Simulation summary

1. TaHf₂Cu₆As₆ in P-31m, +3% biaxial strain in the (11-20) plane: HSE06 theoretical band gap E_g 0.0 eV